Simulation summary

formula  space group  system  theory  remark  result
CrRu2Zn intermetallic  Fm-3m  P = 10 GPa  GGA-PBEsol  -  near-Fermi-level density of states (DOS, window half-width ≈ 0.2 eV) 0.748 states/eV per atom; ⟨vF⟩ 2.895 10⁵ m/s
InGaBSb3  Imm2  -  r2SCAN meta-GGA  -  near-Fermi-level density of states (DOS, window half-width ≈ 0.2 eV) 0.043 states/eV per atom
hcp Rh  -  P = 4 GPa  HSE06 hybrid DFT  -  near-Fermi-level density of states (DOS, window half-width ≈ 0.2 eV) 1.294 states/eV per atom
manganese cobalt germanide (Mn2CoGe)  F-43m  -  r2SCAN meta-GGA  doubtful: the run may have ended in a false, metastable or unconverged electronic or spin state  near-Fermi-level density of states (DOS, window half-width ≈ 0.2 eV) 0.450 states/eV per atom; ⟨vF⟩ 4.255 10⁵ m/s; spin polarization near the Fermi level -17.54 %; maximum local spin moment 3.846 μ_B